Simulation summary

We ran r2SCAN+rVV10 on LiTlCdSe3 (space group No. 8) and found that its net spin moment is 0.00 μ_B/atom.
When Ag2CdSiTe4 (space group No. 121) is calculated with r2SCAN, the volumetric mass density is 5.70 g/cc, the ΔE vs. competing phases is 5 meV/atom and the crystal binding energy relative to isolated atoms is 2.79 eV atom⁻¹.
We ran r2SCAN on ordered Cd0.2Zn0.8Te (space group No. 156) and found that its LTC in the direction of easiest heat flow at 300 K from the phonon Boltzmann equation at the r2SCAN level is 7.28 W/(m·K) and its lattice thermal conductivity enhancement on isotopic purification at 300 K (r2SCAN) is 3.29 %.
We ran r2SCAN on ordered NiSn0.25Ge0.75 (space group No. 44) and found that its net spin moment is 0.00 μ_B/atom.
We ran phonons alone in PBEsol, with the spins held in order, at 300 K on Fe5GeB2 (space group No. 140) and found that its mean free path of conduction electrons at 300 K limited by lattice vibrations alone is 3.2 nm and its electron-phonon resistivity ρ_e-ph at T = 300 K is 61.49 μΩ-cm.
We ran TASK on beta-AgAlO2 and found that its theoretical E_g^dir − E_g (TASK) is 0.21 eV.
When BaCa2Y6O12 (space group P-6) is calculated with r2SCAN, the theoretical direct band gap is 3.61 eV.
When La3Sn7 (space group No. 65) is calculated with r2SCAN, from the optical spectrum, the plasma frequency of the conduction electrons is 3.58 eV.
We ran r2SCAN on USi3 (space group No. 221) and found that its net spin moment is 0.00 μ_B/atom.
When CrTiTaO6 (space group No. 102) is calculated with r2SCAN, the net spin moment is 0.00 μ_B/atom.
We ran r2SCAN+D4 on ordered GeSe0.25S0.75 (space group No. 2) and found that its formation energy from the elements is -0.27 eV atom⁻¹.
We ran r2SCAN's bands fitted to HSE06's (with spin-orbit coupling) on ordered CdSe0.5S0.5 (space group No. 156) and found that its E_g of the adopted band structure in HSE06 with spin-orbit interaction is 1.58 eV.
We ran r2SCAN on KLiZn3O4 (space group Cm) and found that its B_0 is 93 GPa.
When Zr3O (space group No. 167) is calculated with r2SCAN, the width of the hyperbolic energy window is 0.00 eV, the chroma is 3, the CIELAB L* is 78, the color coordinate a* is 0.00, the colour coordinate b* is 3 and the lowest plasma energy ħω_p over all polarisations is 1.78 eV.
We ran r2SCAN on the (001) surface of LiBeAs (space group P4/nmm) and found that its E_vac − E_VBM is 3.27 eV.
We ran r2SCAN+rVV10 on the ordered CdTe0.5S0.5(01-18) surface (space group No. 160) and found that its specific surface energy is 0.39 J/m2.